With DFT (r2SCAN), we obtain for Mg8PtSn2 (Immm) an absorption cross section per particle volume (C_abs/V) for a small sphere immersed in water, 400 to 700 nm of 8.8 μm²/μm³ and an absorption cross section per particle volume (C_abs/V) for a small sphere immersed in water, 700 to 1350 nm of 3.5 μm²/μm³.

With DFT (r2SCAN), we obtain for RhPtP (F-43m) a wavelength of the reflectance dip of 630 nm and a reflectance at the local minimum of the reflection spectrum of 51 %.

With DFT (r2SCAN), we obtain for monoclinic Ca4Ir8As7 (P21/m) a Fermi-level density of states of 0.42 per eV per atom.

Calculations on monoclinic Ba2Au2Sn (C2/c) with DFT (r2SCAN) yield an average Bader volume per Ba atom of 27.8 Å^3, an average Bader volume per Au atom of 30.2 Å^3 and an average Bader volume per Sn atom of 35.3 Å^3.

With DFT (r2SCAN), we obtain for La2(SeO4)3 (C2/c) an electric field gradient (EFG) Vzz at lanthanum nuclei of -5.69 ×10²¹ V/m², a ηQ(La) of 0.22, a magnitude of CQ(La) of 28.3 MHz and a highest La NQR frequency of 6.04 MHz.

Calculations on Li4Pa3PuSe8 (R-3m) with DFT (r2SCAN) yield an avg. Bader charge (Li) of 0.91 e, an avg. Bader charge (Pa) of 1.87 e, an avg. Bader charge (Pu) of 1.52 e and an avg. Bader charge (Se) of -1.34 e.

With DFT (r2SCAN), we obtain for orthorhombic Mg3Ni4Ge4 (Immm) a Ni 3d PDOS at EF (states/eV/Ni atom) of 0.46, a Ge 4s PDOS at EF (states/eV/Ge atom) of 0.029 and a Ge 4p PDOS at EF (states/eV/Ge atom) of 0.47.

With r²SCAN+SOC, we obtain for Na3Rh(NO2)6 (R-3m) a valence-band spin splitting Δv of 0.00 meV, a coefficient α of the SOC-induced valence-band spin splitting of 0.00 eV Å, a CB spin splitting of 0.00 meV and a spin-splitting parameter α of the conduction band of 0.00 eV Å.

Calculations on monoclinic C6H4Cl2O2 (P21/c) with r²SCAN+rVV10 yield a heat of formation of -0.35 eV/atom.

With r²SCAN+rVV10, we obtain for trigonal WMo2Te2Se2S2 (P3m1) a D(EF) with spin-orbit interaction of 0.04 per eV per atom.

With DFT (r2SCAN), we obtain for VWIr3 (P-1) an ε2^inter(3 eV) of 27 and an ε2^inter(5 eV) of 12.

With hybrid DFT (HSE06), we obtain for orthorhombic K2Fe2O(AsO4)2 (Pnma) a calculated minimum direct energy gap of 2.93 eV.